Simulation summary

Task: estimate the transition-state theory on rev-vdW-DF2//r2SCAN+rVV10 result for tetraisopropoxohafnium adsorbed on a full inhibitor layer of bis(dimethylamino)dimethylsilane (bound by SiMe2(NMe2)2 + H* → SiC4H12N* + C2H7N; 1.7 per nm²) on a-HfO<sub>2</sub> slab with 6.7 surface OH per nm² (1.19 nm² periodic slab, gas held at 10 Pa) (remark: not checked against measurements; crowded by its periodic images; one patch of a glass that a learned potential made; with estimated vibrations).
Answer: log10 of the equilibrium fractional coverage by the intact molecule, ignoring reactions (250 °C) -8.5